crystal, system, theory, remark, result
amorphous SiO2 surface with an OH density of 4.1 nm⁻², "MoO2Br2 adsorbed, 1.45 nm² cell", transition-state theory on r²SCAN+rVV10, not checked against measurements; one patch of a glass that a learned potential made; the slab has a lower form, "Arrhenius activation energy of molecular desorption at 250 °C 0.78 eV; log10 of the prefactor of molecular desorption in s⁻¹ at 250 °C 17.8; lg(k_des/s⁻¹), molecular desorption, T = 150 °C 8.5; lg(k_des/s⁻¹), molecular desorption, T = 250 °C 10.3; lg(k_des/s⁻¹), molecular desorption, T = 350 °C 11.5; lg(k_des/s⁻¹), molecular desorption, T = 450 °C 12.3"
a-Si3N4 slab terminated by NH2 (4.3 nm⁻²) and NH (4.3 nm⁻²), "Mo(CO)6 adsorbed on a full inhibitor layer of acetic acid (bound by AcOH + NH2* → C2H3O2* + NH3; 4.3 per nm²), 1.16 nm² cell", transition-state theory on r²SCAN+rVV10, not checked against measurements; one patch of a glass that a learned potential made; the slab has a lower form; with estimated vibrations, "Arrhenius activation energy of molecular desorption at 250 °C 0.50 eV; log10 of the prefactor of molecular desorption in s⁻¹ at 250 °C 16.4; lg(k_des/s⁻¹), molecular desorption, T = 150 °C 10.4; lg(k_des/s⁻¹), molecular desorption, T = 250 °C 11.6; lg(k_des/s⁻¹), molecular desorption, T = 350 °C 12.3"